Computed values

[MACE-MPA-0 (machine-learned potential)] In3As2Sb (P3m1): volume per atom = 31.9 Å^3/atom